Calculated properties

HSE06 gives the Sb_Al defect in ordered In₀.₂₅Al₀.₇₅P [P-43m, no. 215] (ordered phase of the alloy) a r_min(Sb–P), charge state q = +2 of 2.49 Å, an off-center displacement of Sb (charge state +2) of 0.01 Å, a r_min(Sb–P), charge state q = 0 of 2.62 Å, an off-center displacement of Sb (charge state 0) of 0.13 Å, a r_min(Sb–P), charge state q = -1 of 2.57 Å and an off-center displacement of Sb (charge state -1) of 0.75 Å.